Calculated properties

| compound | symmetry | system | theory | remark | substitution energy [eV] |
|---|---|---|---|---|---|
| GaAl3N2As2 | R3m | S substituting for N (next to 3 Al and 1 Ga), 1 in 8 | GGA-PBEsol | doubtful | -0.2 |
| NbNiAl2 | I-4m2 | mercury-on-aluminum substitution (HgAl) (site 1 of 2), 1 in 18 | GGA-PBE | - | 1.7 |
| C15 LaRu2 | Fd-3m | Pt substituting for Ru, 1 in 16 | AM05 | doubtful: it includes the strain energy of another functional's geometry | -1.8 |
| delta′-Ti2N | - | oxygen-on-nitrogen substitution (ON), 1 in 10 | r²SCAN | doubtful: it includes the strain energy of another functional's geometry | -1.5 |
| In2AlSb3 | I-4m2 | Ga substituting for Al, 1 in 5 | GGA-PBEsol | - | 0.0 |
| ordered AlP0.2As0.4Sb0.4 | P1 | sulfur-on-arsenic substitution (SAs) (site 1 of 2), 1 in 6 | PET-OMat-S (machine-learned potential) | - | -0.2 |
| WSeTe | - | arsenic-on-selenium substitution (AsSe) in a sheet, 1 in 12 | MACE-MPA-0 (machine-learned potential) | - | 0.6 |
| cubic BaSnO3 | Pm-3m | Al substituting for Sn, 1 in 8 | GGA-PBE | doubtful | -1.3 |
| NbWSe2Te2 | P3m1 | indium-on-tungsten substitution (InW), 1 in 4 | r²SCAN | doubtful: it includes the strain energy of another functional's geometry | 2.5 |
| CsTlClBr | P4mm | lead-on-thallium substitution (PbTl), 1 in 8 | PET-OMat-S (machine-learned potential) | - | 1.0 |
| Sc3InGa2N6 | Cm | oxygen-on-nitrogen substitution (ON) (next to 1 Ga and 5 Sc), 1 in 12 | GGA-PBEsol | - | -2.3 |
| ordered PtS0.25Se1.5Te0.25 | P3m1 | bismuth-on-selenium substitution (BiSe) (site 3 of 6), 1 in 24 | PET-OMat-S (machine-learned potential) | doubtful: it includes the strain energy of another functional's geometry | 0.3 |
| MgPtHgSi | P63mc | zinc-on-mercury substitution (ZnHg), 1 in 8 | DFT-LDA | doubtful: it includes the strain energy of another functional's geometry | -0.1 |
| W4SSe7 | Pm | I substituting for Se (site 2 of 7), 1 in 14 | r2SCAN+D3(BJ) | - | 2.0 |
| simple cubic Ge | Pm-3m | bismuth substitutional (BiGe), 1 in 32 | LAK | doubtful: it includes the strain energy of another functional's geometry | 0.8 |
| GaTeCl | - | tin-on-gallium substitution (SnGa) in a sheet, 1 in 12 | AM05 | doubtful: it includes the strain energy of another functional's geometry | 1.3 |
| ordered SnS1.5Te0.5 | P3m1 | bismuth-on-tellurium substitution (BiTe), 1 in 4 | GGA-PBEsol | doubtful: it includes the strain energy of another functional's geometry | 0.0 |
| Ti2CrCN2 | P-3m1 | B substituting for C, 1 in 4 | GGA-PBEsol | - | 1.0 |
| Ge3Si3N8 | Imm2 | B substituting for Ge (6-fold site), 1 in 6 | SevenNet-0+D3(BJ) (machine-learned potential) | - | 1.0 |
| ordered PtS0.25Se1.75 | Pm | iron-on-platinum substitution (FePt) (site 3 of 3), 1 in 8 | rev-vdW-DF2 | - | 0.2 |
| CsCdBr3 | P63/mmc | Sb substituting for Cd, 1 in 6 | DFT-LDA | doubtful: it includes the strain energy of another functional's geometry | 2.7 |
| Bi3Sb3Se4Te5 | P1 | I substituting for Se (site 3 of 4), 1 in 8 | SevenNet-0+D3(BJ) (machine-learned potential) | - | -0.2 |
| ordered CdS0.5Se0.5 | R3m | phosphorus-on-selenium substitution (PSe), 1 in 7 | GGA-PBE | - | 2.1 |
| Ag4PdCuSn2 | Pm | gold-on-palladium substitution (AuPd), 1 in 4 | WC | doubtful: it includes the strain energy of another functional's geometry | 0.5 |